DFT results

Task: estimate the PET-OMat-S (machine-learned potential) result for Sc₂InAlN₄ (No. 12) (under +2.25% shear between [010] and [100]).
Answer: strain-induced change in total energy 1.407 meV/atom and shearing stress (τ) 1.787 GPa

Q: What does PET-OMAD-S (machine-learned potential) give for GeO2 (R32)?
A: The min. optical phonon freq. at Γ (imag. as negative) is -62.93 cm-1.

Task: estimate the PBEsol result for NiSe (nickel(II) selenide) (No. 131) (uniaxially strained by -3% along [001]).
Answer: min. optical phonon freq. at Γ (imag. as negative) 119.1 cm-1

Q: What does PBE give for NaPb (No. 123) (remark: without LO-TO splitting)?
A: The highest-frequency Γ mode without LO–TO splitting is 144 cm-1.